Computed values

Within r²SCAN+SOC, the neutral point defect V_{Zr} (6-fold site) in Zr₁₀CrSb₄As (space group C2) (32-atom cell) (remark: doubtful: the average over energy may be far from the value at the Fermi level itself, and can even change the other way) is found to have a density of states within about 0.4 eV of the Fermi energy of 0.754 states/eV per atom.
Within hybrid DFT (HSE06), Cu2Cr3TaS8 (space group P2/m) (remark: not the ground state) is found to have a density of states within about 0.4 eV of the Fermi energy of 0.022 states/eV per atom, a spin polarisation in the vicinity of the Fermi level of -1.02 % and a highest spin moment of any atom of 2.882 μ_B.